Computed values

| compound | space group | theory | density [g/cm³] | cohesive energy [eV/atom] |
|---|---|---|---|---|
| Mg3MoO6 | R-3 | r²SCAN | 4.08 | 5.40 |